Computed values

Within ωB97M-V//ωB97X-D3(BJ), gaseous PdCl2(cod) (name: dichloro(1,5-cyclooctadiene)palladium) is found to have a Cl 3p share of the orbital emptied by vertical ionization of 80 %, a Pd 4d share of the orbital emptied by vertical ionization of 13 %, a C 2p share of the orbital emptied by vertical ionization of 5 % and a root-mean-square radius of the orbital emptied by vertical ionization of 1.8 Å.